We ran hybrid DFT (HSE06) on interstitial H in β-Si3N4 (P63/m) (net spin 0 μB at charge +1 and 1 μB at charge 0, in a metastable form at charge +1) (remark: a lower electronic state was found; one charge is never the lowest (negative U); from an extrapolated curve; such values missed their lab check) and found that its ΔE_rel at q = 0, initial geometry q = +1 is 2.77 eV. We ran DFT (r2SCAN) on a vacancy of Si in α-quartz SiO2 (P3221) (net spin 0 μB at charge -2 and 1 μB at charge -3) (remark: a lower electronic state was found; an unsure charge correction; from an extrapolated curve; such values missed their lab check) and found that its ΔE_rel at q = -3, initial geometry q = -2 is 4.05 eV. We ran DD-r²SCAN on N on Ga's site in wurtzite GaN (P63mc) (net spin 1 μB at charge +3 and 0 μB at charge +2) (remark: such values missed their lab check) and found that its ΔE_rel at q = +3, initial geometry q = +2 is 0.70 eV, its Huang–Rhys factor S for relaxation in charge state +3 from the geometry of charge state +2 is 17, its energy of the effective phonon mode at charge +3, 1D configuration coordinate for the +3/+2 transition is 35 meV, its ΔE_rel at q = +2, initial geometry q = +3 is 0.73 eV, its Huang–Rhys factor S for relaxation in charge state +2 from the geometry of charge state +3 is 17 and its energy of the effective phonon mode at charge +2, 1D configuration coordinate for the +3/+2 transition is 37 meV. We ran HISS on a W(i) center in zinc-blende SiGe (atomically ordered alloy, net magnetization 1 μB/cell (q = +1), 0 μB/cell (q = 0)) (remark: such values missed their lab check) and found that its ΔE_rel at q = +1, initial geometry q = 0 is 0.11 eV, its Huang–Rhys factor S for relaxation in charge state +1 from the geometry of charge state 0 is 6.2, its energy of the effective phonon mode at charge +1, 1D configuration coordinate for the +1/0 transition is 17 meV, its ΔE_rel at q = 0, initial geometry q = +1 is 0.11 eV, its Huang–Rhys factor S for relaxation in charge state 0 from the geometry of charge state +1 is 5.5 and its energy of the effective phonon mode at charge 0, 1D configuration coordinate for the +1/0 transition is 19 meV.